DFT results

Calculations on an O atom (neighbours Ga at 1.93 Å (which has 5 O), In at 2.18 Å (6 O), In at 2.20 Å (6 O), In at 2.23 Å (5 O); 3.97 Å from the defect) at an O vacancy with one H 2.0 Å away (charge -1; as H on metal; the missing O was bonded to 3 In; the metals nearest to the vacant site are In at 1.7 Å, In at 1.7 Å, In at 2.2 Å, Ga at 3.6 Å and Ga at 3.6 Å) in amorphous phase of In-Ga-Zn-O with 3:1:2 cation stoichiometry with r2SCAN ΔSCF (remark: not checked against measurements; a learned potential made the glass; metals trap two of the electrons, and in HSE06 such forms are almost never as stable as charge +1; without the cell's charged background, about 0.2 eV higher per unit of positive charge) yield a core-level O 1s binding-energy shift (relative to its element's mean in the defect-free film) of -0.36 eV.
With ωB97M-V/SMD//B3LYP-D4, we obtain for the second transition state in the aqueous cleavage of the Si-O bond of Si(NH2)3-OSiH3 (a cluster model of silicon oxynitride) by two HF (3 further explicit waters, etchant at 1 mol/L, its parts already together, associative path; at this point: H transfer) a Si-O Wiberg bond order (bond to the leaving group) of 0.69, an intrinsic atomic orbital charge on the central Si of 1.84 e and an intrinsic atomic orbital charge on the leaving O of -1.02 e.
With r2SCAN meta-GGA, we obtain for an In atom (neighbours O at 2.03, 2.13, 2.19 and 2.22 Å; H at 1.84 Å; nearest metal Zn at 3.12 Å; 1.84 Å from the defect) at an O vacancy holding one H (charge 0; as H on metal; the missing O was bonded to 2 In and 1 Zn; nearest metals Zn at 1.8 Å, In at 2.2 Å, In at 2.3 Å, Zn at 2.9 Å and Ga at 3.5 Å) in amorphous phase of In-Ga-Zn-O with 2:1:2 cation stoichiometry (remark: not checked against measurements; a learned potential made the glass; it may ionize in a larger cell; this method's Ga and In couplings were 30 to 70% too small in two measured radicals; the isotropic part lacks core polarization; this form is never the stable one in HSE06) an isotropic ¹¹⁵In hyperfine coupling of 766 MHz, a principal ¹¹⁵In hyperfine value (smallest in size) of 743 MHz, a principal ¹¹⁵In hyperfine value (middle in size) of 744 MHz and a principal ¹¹⁵In hyperfine value (largest in size) of 812 MHz.
With r2SCAN meta-GGA, we obtain for an additional S atom in a-Ti42Si8N50 (one simulation box, in the deepest energy well, surrounded by Ti at 2.37, 2.48, 2.53 and 2.57 Å) (remark: a most stable site has a host atom moved to another place, and a lower one may have been missed; a learned potential made the glass) a Bader charge of S of -1.24 e, a rough partial volume of S of 9.4 Å³ and a largest displacement of a host atom (one of N) of 2.31 Å.
Calculations on the ligand transfer F* + HfCl4 → Cl* + HfFCl3, which hands Cl to a top La atom (originally bonded to 9 F) on LaF3 (0001) (surface area of 1.33 nm² per cell) with r2SCAN+rVV10 yield a Bader charge of the reacting La atom at the transition state of 2.35 e, a Bader charge of the reacting F atom at the transition state of -0.78 e, a Bader charge of the reacting Hf atom at the transition state of 2.61 e and a Bader charge of the reacting Cl atom at the transition state of -0.71 e.
With LAK with a full core hole on r2SCAN geometries, we obtain for an O atom (neighbours Zn at 1.97 Å (which has 4 O), Zn at 1.98 Å (5 O), Zn at 2.07 Å (4 O), In at 2.16 Å (5 O); 2.86 Å from the defect) at an O vacancy (charge +2; the missing O was bonded to 2 In and 2 Zn; nearest metals In at 1.8 Å, Zn at 2.2 Å, Zn at 2.5 Å, In at 2.9 Å and Zn at 3.2 Å) in amorphous InZnO_x (In/Zn = 1/5) (broadening width 1 eV, energies corrected to reproduce the experimental peak in ZnO) (remark: such values missed their lab check; a learned potential made the glass) a peak energy of the O K-edge absorption (5th of 5 peaks) of 544.9 eV.
Calculations on substitutional Rh at a top-layer Si site of the Si-terminated Mo3Si(110) surface with rev-vdW-DF2 (remark: this method missed its lab check on pure metals) yield a substitution energy (Rh taken from solid Rh, Si returned to solid Si) of 1.64 eV and a segregation energy (from the like site 3.2 Å deep, negative if this site is favored) of 0.48 eV.
Calculations on subsurface interstitial O under the Al-terminated Al3Ta(110) surface (1.4 O atoms/nm², most stable site 2.15 to 5 Å deep) with BEEF-vdW on rescaled rev-vdW-DF2 geometries (remark: the same calculation in rev-vdW-DF2 missed its lab check on pure metals) yield an absorption energy (O taken from gaseous H2O minus H2, negative if exothermic) of 0.81 eV and an energy relative to O on the surface of 2.34 eV.
With r2SCAN+rVV10, we obtain for the band of the O-H stretch of weakly hydrogen-bonded OH bonded to two Al (the 3rd highest in wavenumber of 3 such; one mode per cell) at the reacting site after the step Ru(dmbd)(CO)3 → Ru(dmbd)(CO)2* + CO (dmbd = 2,3-dimethylbutadiene) on (0001)-oriented α-Al2O3 with a hydroxylated surface (15.3 bridging OH sites/nm²) (in-plane cell area of 1.4 nm²) (remark: the product may have lower forms) a mean length of the stretching bonds of 0.964 Å, a Cartesian force constant between the bond's two atoms (along the bond) of 46.7 eV/Å² and a hydrogen-bond length from H to the metal atom Ru of 2.580 Å.
With HSE06 band edges on the r2SCAN+rVV10 line-up, we obtain for a shorted capacitor of wurtzite GaN (0001) between SrO-ended SrVO3(001) electrodes (8 cation planes thick, cubic perovskite SrVO3 strained to fit the film, abrupt single-domain model) (remark: this method missed its lab check; an electrode reconstructed; sensitive to spin; carriers spilled into the film in r2SCAN+rVV10, so barriers and fields reflect a pinned band edge, not the interface; in GaN, electron barriers came out too high and hole barriers too low) an electron barrier (interface that the polarization points away from) of 2.98 eV, an electron barrier (interface that the polarization points toward) of -0.02 eV, a hole barrier (interface that the polarization points away from) of 0.26 eV and a hole barrier (interface that the polarization points toward) of 3.26 eV.
Calculations on Ga-site Re (ReGa) in monoclinic Ga2O3 (charge +1, spin 3/2, on the Ga site with 6 O at a mean 2.00 Å, about Cs symmetry, nucleus: Ga with 4 O at 1.82 to 1.85 Å, 3.39 Å from the atom with the most spin, mean of 2 alike) with HSE06 hybrid DFT (remark: the isotropic part lacks core polarization) yield an isotropic ⁶⁹Ga hyperfine coupling a of 15.5 MHz and an axial ⁶⁹Ga hyperfine coupling b (A∥ = a + 2b) of 1.16 MHz.
Calculations on a recoiling As atom in AlAs (space group F-43m) (bonded to 4 Al, 144-atom cell at 0 K, kicked about 3° off [100], 52° from pointing at a bonded neighbour, on a line that passes 1.9 Å from the Al atom 4.3 Å ahead) with r2SCAN molecular dynamics yield a greatest kinetic energy of any other atom (after a recoil of 6.91 eV) of 0.6 eV, a greatest kinetic energy of any other atom (after a recoil of 8.29 eV) of 0.8 eV, a greatest kinetic energy of any other atom (after a recoil of 9.95 eV) of 1.0 eV, a greatest kinetic energy of any other atom (after a recoil of 11.9 eV) of 1.0 eV, a greatest kinetic energy of any other atom (after a recoil of 13.1 eV) of 0.7 eV and a greatest kinetic energy of any other atom (after a recoil of 14.3 eV) of 0.8 eV.
With PBEsol on rescaled r2SCAN geometries, we obtain for an additional He atom in a-Ta36Si14N50 (in one cell, at the most stable site, with nearby atoms N 2.28, N 2.34, N 2.46, Ta 2.74, Ta 3.01, Ta 3.28, Ta 3.39 Å away, without zero-point energy) (remark: not checked against measurements; a learned potential made the glass) a solution energy at the most stable site (per atom, from He gas) of 0.62 eV.
With r2SCAN meta-GGA, we obtain for Si (space group P63/mmc) (hexagonal-diamond structure, in shear on (0001) along [2-1-10], other stresses relaxed) a distance between the Si-Si neighbours that the load stretches most (at 0% shear strain) of 2.351 Å, a distance between the Si-Si neighbours that the load stretches most (at 1.4% shear strain) of 2.354 Å, a distance between the Si-Si neighbours that the load stretches most (at 3.5% shear strain) of 2.360 Å, a distance between the Si-Si neighbours that the load stretches most (at 7% shear strain) of 2.370 Å, a distance between the Si-Si neighbours that the load stretches most (at 10.5% shear strain) of 2.380 Å and a distance between the Si-Si neighbours that the load stretches most (at 14% shear strain) of 2.391 Å.
With RPBE, we obtain for a single Ta adatom at a close-packed step of Ir(100) an energy at the step's foot relative to the terrace of -0.286 eV.
With r2SCAN+rVV10, we obtain for the reaction Ga(Me2amd)* + F* + H(Me2amd)(g) → Ga(Me2amd)2* + HF(g) (Me2amd = N,N'-dimethylacetamidinate) at a top Ga atom (originally bonded to 3 N and 3 F) on (0001) surface of GaN with an F : top-Ga ratio of 3 : 4 (surface area of 1.40 nm² per cell) (remark: not checked against measurements; a state may be metastable; the polar slab has an unscreened field) a reaction energy of the ligand's uptake of 2.80 eV.
Calculations on polar orthorhombic Hf0.5Zr0.5O2 (space group Pca2_1) with 6.25% of the cations replaced by Ba and 6.25% by W (zero external stress, single Hf14Zr14Ba2W2O64 SQS cell, concerted ferroelectric switching via tetragonal geometry) with DFT-LDA (remark: the same calculation in r2SCAN+rVV10 missed its lab check; the tetragonal structure is distorted; real films switch at far lower fields) yield an intrinsic coercive field from the path's steepest slope (forward) of 10.0 MV/cm and an intrinsic coercive field from the path's steepest slope (backward) of 12.0 MV/cm.
With HSE06+D3(BJ)//r2SCAN+rVV10, we obtain for 2-atom Re cluster on the clean buckled-dimer Ge(100)-p(2×2) surface (lowest-energy isomer located, incl. any surface reaction) (remark: the same calculation in r2SCAN+rVV10 missed its lab check; an atom lies within the surface; the lowest form lies wholly beneath the top layer; it reacts with the surface, and a lower structure may well be missing) a binding energy per atom against isolated adatoms (positive if bound) of 0.01 eV and a binding energy per atom against free atoms (positive if bound) of 5.73 eV.
Calculations on a C atom (in C4H12N2Sb; bonded to 3 H and N; one of 4 alike) of the adsorbed product of the step O-H* + Sb(NMe2)3 → O-Sb(NMe2)2* + HNMe2 on α-cristobalite SiO2(101) with 4.9 single silanols per nm² (coverage 0.61 per nm²) with r2SCAN on r2SCAN+rVV10 geometries (remark: the product may have lower forms) yield a Bader charge of C (ground state) of 0.43 e and a range of the initial-state C 1s shifts over the like atoms (highest less lowest) of 0.41 eV.
Calculations on Ti-site Zn (ZnTi) in tetragonal O3SrTi (charge -1, spin 1/2, about C1 symmetry, nucleus: O with 1 Ti at 1.96 Å, 1 Zn at 2.15 Å and 3 Sr at 2.51 to 3.01 Å, with the most spin) with PBEsol on HSE06 geometries (remark: this charge is never the stable one; some of the distortion may be the host's own) yield an isotropic ¹⁷O hyperfine coupling a of -18.5 MHz, an axial ¹⁷O hyperfine coupling b (A∥ = a + 2b) of -59.9 MHz, a quadrupole coupling eQVzz/h of ¹⁷O of -7.35 MHz and a net spin on the atom (in its Voronoi cell) of 0.394 electrons.
With DFT (PBEsol), we obtain for rutile TiO2 with 1 C for Ti in 16 formula units (stress-free, space group Cm, the ideal rutile cell's axes a ≤ b, single domain at 0 K and fixed strain) (remark: the same calculation in r2SCAN+rVV10 missed its lab check; the cell is polar, so this may be a frozen ferroelectric's response; undoped rutile TiO2 comes out much too soft) a permittivity between fields of ±1 MV/cm (along c) of 198, a polarization induced by 1 MV/cm (along c) of 17.42 μC/cm² and an energy density stored at 1 MV/cm (along c) of 6.52 J/cm³.
With HSE06 on r2SCAN+rVV10 geometries, we obtain for monoclinic (P21/c) ZrO2 with Ti on 12.5% of the cation sites (clamped to the polar phase's (001) plane at -2% biaxial strain, in its own lowest orientation, one quasi-random Zr28Ti4O64 cell) (remark: not checked against measurements) a highest filled level relative to the polar Pca21 film's (aligned at the anions) of -0.08 eV and a lowest empty level relative to the polar Pca21 film's (aligned at the anions) of 0.01 eV.
Calculations on Al(CH3)ClI adsorbed on Al/Cu-terminated θ-CuAl2(101) with RPBE//rev-vdW-DF2 (remark: the same calculation in rev-vdW-DF2 missed its lab check) yield an adsorption energy (negative if bound) of -0.70 eV and a formation energy (against Al(s), CH4(g), HCl(g), HI(g) and H2(g)) of -2.02 eV.
Calculations on gallium-doped ZrO2, monoclinic P21/c polymorph, 6.25% cation-site substitution, 1.56% of O sites vacant as compensation (+2% biaxial strain relative to the polar phase's (111) plane, lowest-energy orientation for this phase, one Zr30Ga2O63 SQS cell) with DFT (PBEsol) (remark: not checked against measurements) yield an energy relative to the polar Pca21 film of -1.3 meV per formula unit.